Calculated properties

Y2Fe2CSn2(010) surface (space group C2/m), t_film = 10.1 Å
functional: DFT-PBEsol
surface energy per unit area: 1.82 J/m²

Nb2TaTiC3(11-20) surface (space group R3m), t_film = 7.8 Å
functional: HSE03
remark: doubtful: it includes the strain energy of another functional's geometry
surface energy per unit area: 3.50 J/m²

rutile MoO2(110) surface, t_film = 6.5 Å
functional: PET-OMat-S (machine-learned potential)
surface energy per unit area: 1.13 J/m²

AlTi2(10-10) surface (space group P-62m), t_film = 17.3 Å
functional: SG4
remark: doubtful: it includes the strain energy of another functional's geometry
surface energy per unit area: 1.97 J/m²

Pt2CoW(100) surface (space group I4/mmm), t_film = 3.8 Å
functional: HSE03
remark: doubtful: it includes the strain energy of another functional's geometry
surface energy per unit area: 2.10 J/m²

Au2SiTe4 (space group I-42m), (101) surface, 15.6 Å film
functional: vdW-DF3-opt2
remark: doubtful: it includes the strain energy of another functional's geometry
surface energy per unit area: 0.34 J/m²

CdZn4Te5 (space group I-4), (100) surface, 14.6 Å film
functional: r²SCAN+D3(BJ)+SOC
remark: doubtful: it includes the strain energy of another functional's geometry
surface energy per unit area: 0.70 J/m²

Pd4Au5 (space group Immm), (010) surface, 8.5 Å film
functional: DFT (LDA)
remark: doubtful: it includes the strain energy of another functional's geometry
surface energy per unit area: 2.11 J/m²

WAg (space group Cmme), (100) surface, 9.4 Å film
functional: DFT-HSE06
remark: doubtful: it includes the strain energy of another functional's geometry
surface energy per unit area: 1.84 J/m²

SnY4Te4(010) surface (space group C2/m), t_film = 4.3 Å
functional: SCAN+rVV10
remark: doubtful: it includes the strain energy of another functional's geometry
surface energy per unit area: 0.77 J/m²

Rh3Ga (space group Pm-3m), (111) surface, 10.9 Å film
functional: OFR2
remark: doubtful: it includes the strain energy of another functional's geometry
surface energy per unit area: 1.70 J/m²

Nb5S2(110) surface (space group I4/mmm), t_film = 9.5 Å
functional: DFT-r2SCAN
surface energy per unit area: 1.55 J/m²

AlNiRh2(110) surface (space group Fm-3m), t_film = 10.4 Å
functional: HISS
remark: doubtful: it includes the strain energy of another functional's geometry
surface energy per unit area: 1.54 J/m²

Mn2FeAl3 (space group P4/mmm), (110) surface, 8.0 Å film
functional: DFT-PBEsol
surface energy per unit area: 2.24 J/m²

ZrSc3(0001) surface (space group P63/mmc), t_film = 10.1 Å
functional: SevenNet-0 (machine-learned potential)
surface energy per unit area: 1.04 J/m²

Sc2SbSe (space group P-6m2), (11-20) surface, 9.8 Å film
functional: rev-vdW-DF2
remark: doubtful: it includes the strain energy of another functional's geometry
surface energy per unit area: 1.08 J/m²